## As_Ga in the vicinity of the Al2O3/In0.5Ga0.5As(001) (As-terminated) interface, depth 5.4 Å in In0.5Ga0.5As from interface 2, the lower (001) In0.5Ga0.5As face, As-terminated, in contact with Al2O3, bonded to 4 As
HSE06 results
remark: one site in one model; this method missed its lab check
(+1/0) charge transition level above the VBM of amorphous Al2O3: 3.89 eV
trap depth below the conduction band of amorphous Al2O3, +1/0 transition: 1.55 eV